Computed values

With r2SCAN+rVV10, we obtain for C₂₈H₂₂Cd₃O₂₀P₄ (space group P1̄) an average electron effective mass of 5.60 m_0.